Calculated properties

Hf6Te7Se5 (Pm, #6) by GAM (remark: doubtful: it includes the strain energy of another functional's geometry) -> mixing enthalpy with respect to R-3m HfSe2 and R-3m HfTe2 4.760 meV atom⁻¹